Calculations on the (110) surface of InLiO (space group P4/mmm) (6.4 Å film) with MACE-MPA-0 (machine-learned potential) yield a surface energy per unit area of 0.6 J/m2. With PW91, we obtain for spinel MgGa2O4 (space group Fd-3m) a volume per atom of 11 A^3/atom. Calculations on a (010) slab of Nb-V compound NbV (space group Cmmm, no. 65) (film 9.3 angstroms in thickness) with DFT-PBEsol yield a density of states N(E) averaged over approximately EF ± 0.2 eV of 1.508 states/eV per atom. With DFT-PBEsol, we obtain for a (100) slab of Nb-Mo compound NbMo (space group Cmmm, no. 65) (film 4.8 angstroms in thickness) (remark: doubtful: it includes the strain energy of another functional's geometry) a surface energy per unit area of 3.2 J/m2. Calculations on thallium indium zirconium oxide (TlInZr2O6) (space group Amm2, no. 38) with PBE0@PBE yield a computed band-gap energy of 4.7 eV. With DFT-PBEsol, we obtain for a neutral Ta-on-Sn antisite defect in tantalum tin germanide (Ta6SnGe) (space group Pm-3, no. 200) (relative to the pure elements, supercell of 32 atoms) a defect formation energy of -0.3 eV. Calculations on CuAu-ordered AlGaAs2 (space group P-4m2, no. 115) with GFN1-xTB (tight binding) yield a volume per atom of 23 A^3/atom. Calculations on Bi at the Mo position in potassium lanthanum molybdenum oxide (KLaMoO4) (space group P4/nmm, no. 129) (1-in-4 replacement) with DFT (r2SCAN) yield a density of states N(E) averaged over approximately EF ± 0.4 eV of 0.207 states/eV per atom, a spin polarization around the Fermi energy of 76.49 %, a net magnetic moment of the simulation cell (spin only) of 3.933 Bohr magnetons and a highest spin moment of any atom of 0.618 Bohr magnetons. Calculations on the Ge1 Si1(100) surface (space group Iba2, no. 45) (H-passivated thin film, t = 10.2 Å) with DFT (LDA) yield a computed band-gap energy of 0.2 eV. Measurements on Si0.5Ge0.5 (alloy, amorphous) find an optical gap of 1.43 eV (film, hydrogenated a-Si,Ge:H, about 50 at.% Ge, magnetron sputtered, Tauc plot). With optB88-vdW, we obtain for a (100) slab of ruthenium niobium oxide (RuNbO4) (space group Cmmm, no. 65) (film 9.7 angstroms in thickness) an E_vac − EF of 5.0 eV. With DFT-PBE, we obtain for In2 N1 P1 (space group P3m1, no. 156) a ΔEf of 0.1 eV/atom. With PBE0@PBE, we obtain for MgGaAlO4 (space group Imma) a computed largest Eg near the Fermi energy of 6.453 eV and a computed HOMO-LUMO gap of 6.453 eV. Calculations on a neutral Li interstitial in rutile-type manganese difluoride (Mn-rich environment, 24 atoms per supercell) with revPBE (remark: doubtful: it includes the strain energy of another functional's geometry) yield a defect formation energy of 0.8 eV. With DFT-PBEsol, we obtain for a slab cut parallel to the (001) plane of ruthenium metal (≈10 Å thick, Ru → Cu substitution at the outermost Ru sites) a density of states N(E) averaged over approximately EF ± 0.2 eV of 1.359 states/eV per atom. With DFT-PBE, we obtain for vanadium at the Nb position in niobium disilicide (space group P3112, no. 151) (1-in-9 replacement) an a-axis lattice constant of 4.791 Å, a c of 6.588 Å, a doped-site bond distance d_avg, averaged over the 10 nearest neighbours of 2.663 Å and an atomic volume change ΔΩ/Ω0 of -1.325 %. Calculations on InGa2ScN4 (space group P3m1) with DFT (LDA) (remark: doubtful: it includes the strain energy of another functional's geometry) yield a ΔEf of -1.0 eV/atom. With hybrid DFT (HSE06), we obtain for 2H-tin(IV) sulfide (space group P-3m1, no. 164) a computed smallest valence-to-conduction band gap at the same k-point of 2.677 eV. Measurements on SnS2 (P-3m1) find a smallest direct gap of 2.88 eV (CdI2 type (C6), direct transition, optical absorption). With HSE06@PBE, we obtain for a freestanding sheet of β-gallium(II) sulfide (space group P63/mmc, no. 194) (layer count 2) an electron affinity (EA) of 3.6 eV. With DFT-PBEsol, we obtain for spinel CdIn2O4 (space group Fd-3m) (remark: doubtful) a harmonic mean of the directional hole effective masses of 1.740 m0. With DFT-PBE, we obtain for the (001) surface of rock-salt TiN (space group Fm-3m) (19.1 Å film) a surface energy per unit area of 1.3 J/m2. Calculations on the (010) surface of TaNbAsP (space group Imm2) (10.2 Å film) with DFT-PBEsol yield an E_vac − EF of 4.7 eV. With DFT-PBE, we obtain for a neutral Te-site vacancy in a sheet of S1 Te1 Ti1 (in-plane strain εxx = εyy = +3%, 36 atoms per cell) (remark: doubtful) an electron affinity (EA) of 5.0 eV. With DFT-PBEsol, we obtain for a neutral Ge-site vacancy (site 2 of 2) in C1 Ge1 Si2 (space group R3m, no. 160) (relative to the pure elements, supercell of 32 atoms) a defect formation energy of -1.1 eV. With PET-OMat-S (machine-learned potential), we obtain for Ge2 Si21 Sn1 (space group Cm, no. 8) an incompressibility of 79 GPa.